Simulation summary

Calculations on XeCl2 in I4/mmm, no. 139 with DFT (LDA) yield an E_form of -0.14 eV/atom. Calculations on AlNi2Mg in Fm-3m, no. 225 with DFT-PBEsol yield an E_form of -0.40 eV/atom. Calculations on LiClF6 in R-3 with PET-MAD-S 1.6+D3(BJ) (machine-learned potential) yield an E_form of -1.17 eV/atom. Calculations on HfCuF6 in R-3, no. 148 with vdW-DF-cx (remark: doubtful: it includes the strain energy of another functional's geometry) yield an E_form of -2.95 eV/atom. With r2SCAN+SOC, we obtain for In2GaBAs4 in I-42m (remark: doubtful: it includes the strain energy of another functional's geometry) an E_form of -0.19 eV/atom. Calculations on CoLa2CaSrTe2O12 in R3, no. 146 with DFT-r2SCAN yield an E_form of -2.41 eV/atom. With SevenNet-0 (machine-learned potential), we obtain for Co2NbTaSi4 in P-4m2, no. 115 an E_form of -0.35 eV/atom. Calculations on Ga2S2Te in R-3m with r2SCAN+D3(BJ) yield an E_form of -0.50 eV/atom.